According to PET-MAD-S 1.6 (machine-learned potential), tetragonal BaCaIn2Al2Te8 in P422, #89 (-3% (001) biaxial strain, out-of-plane dimension fixed) has an energy relative to the unstrained cell of 12.35 meV/atom and a mean in-plane stress, positive in tension of -1.981 GPa.

According to DFT-LDA, tetragonal MgInBr2Cl in P4/mmm, #123 (under uniaxial strain of +3% in the [110] direction) has an energy relative to the unstrained cell of 2.743 meV/atom and a uniaxial stress, positive in tension of 1.183 GPa.

At the r2SCAN meta-GGA level, 27R-SiC (-1.6% (0001) biaxial strain) shows an energy relative to the unstrained cell of 10.72 meV/atom and a mean in-plane stress, positive in tension of -10.71 GPa.

At the DFT (PBEsol) level, orthorhombic SrSnO3 in Cmcm, #63 (+1.6% strain along the [100] axis, no transverse cell relaxation) shows an energy relative to the unstrained cell of 3.177 meV/atom and a uniaxial stress, positive in tension of 4.767 GPa.